DFT results

## Co5BSi2 [I4/mcm], (101) surface, 7.7 Å film
SevenNet-l3i5 (machine-learned potential) results
surface energy: 1.84 J/m²